First-principles data

Within HSE06 on r2SCAN+rVV10 geometries, Y-doped polar orthorhombic Hf0.5Zr0.5O2 (Pca2₁) with Y on 12.5% of cation sites and charge-compensating vacancies on 3.12% of O sites ((001) layer under equibiaxial strain of 0%, one Hf14Zr14Y4O62 special quasi-random cell, domain-wall-free switching through Pbcm with oxygen displaced across the cation layers) is found to have a theoretical band gap (at the transition state) of 4.8 eV.

monoclinic (P21/c) HfO2 with Sr on 6.25% of the cation sites and Mo on 6.25% of the cation sites (stress-free, one quasi-random Hf28Sr2Mo2O64 cell) was studied in r²SCAN (remark: not checked against measurements), where its theoretical band gap (counting any defect levels) equals 2.0 eV.

the AbC AbC-stacked SnSSe/SnS2 heterobilayer with SnSSe on top, ordered S-Sn-Se from the bottom (anion positions in capital letters, lowest plane first, strained to remove the lattice mismatch) was studied in HSE06 on r2SCAN+rVV10 geometries (remark: not checked against measurements), where its theoretical band gap equals 1.6 eV.

Within HSE06 on r2SCAN+rVV10 geometries, centrosymmetric orthorhombic Hf0.5Zr0.5O2 (Pbcn) (epitaxial constraint: polar phase (011), biaxial strain +3%, orientation of lowest energy for this phase, 1 SQS, Hf16Zr16O64) (remark: not checked against measurements) is found to have a theoretical band gap of 6.0 eV.